Calculated properties

Within r²SCAN+rVV10, Hf0.5Zr0.5O2 (polar orthorhombic Pca2₁) doped with Zn on 3.12% of the cation sublattice and charge-balanced by vacancies on 1.56% of O sites ((001) film, -2% biaxial strain, one Zr16Hf15ZnO63 SQS) is found to have an effective coordination number of zinc of 5.1, a mean bond length around Zn of 2.085 Å, an effective coordination number of hafnium of 6.7, a mean bond length around Hf of 2.112 Å, an effective coordination number of zirconium of 6.7 and a mean bond length around Zr of 2.128 Å.